DFT results

| Compound | Symmetry | System | Method | Mean density of states in a window of roughly ±0.4 eV centred on EF [states/eV per atom] |
|---|---|---|---|---|
| ZrCu4Zn | F-43m, #216 | neutral copper-on-zirconium antisite, supercell of 24 atoms | r²SCAN+rVV10 | 0.431 |